First-principles data

Q: What does r2SCAN meta-GGA give for a neutral N vacancy defect (Vac_N) in Al1 N2 Ti1 (space group I41/amd) (with pure nitrogen as the reservoir for the removed atom) (remark: not checked against measurements)?
A: The ΔEf is 4.2 eV.